First-principles data

HSE06 gives C on O's site next to interstitial H in monoclinic HfO2 in P21/c (on the O site with 4 Hf neighbours at a mean 2.20 Å, net spin 1 μB at charge -2 and 0 μB at charge -3) (remark: one charge is never the lowest (negative U); the pair isn't bound at some charges; the host also self-traps holes; such values missed their lab check) an emission FWHM at 0 K for hole capture in charge state -3 of 0.49 eV.
HISS gives interstitial Ir in β-Si3N4 in P63/m (net spin 1 μB at charge 0 and 0 μB at charge -1) (remark: such values missed their lab check) a free-to-bound emission linewidth at 0 K (electron capture in charge state 0) of 0.48 eV.
HISS predicts that Ga on Si's site next to a vacancy of C in 4H-SiC in P63mc (on the hexagonal site of Si and the quasi-cubic site of C, net spin 1 μB at charge 0 and 0 μB at charge -1, in a metastable form at charge 0) (remark: a lower electronic state was found; such values missed their lab check) has an emission FWHM at 0 K for hole capture in charge state -1 of 0.42 eV.
DD-r2SCAN predicts that the Al(Si)-Au(Si) associate in diamond cubic elemental silicon (total magnetic moment 2 μB for q = 0 and 1 μB for q = -1) (remark: the spin is unsure; such values missed their lab check) has a free-to-bound emission linewidth at 0 K (electron capture in charge state 0) of 0.10 eV and an emission FWHM at 0 K for hole capture in charge state -1 of 0.10 eV.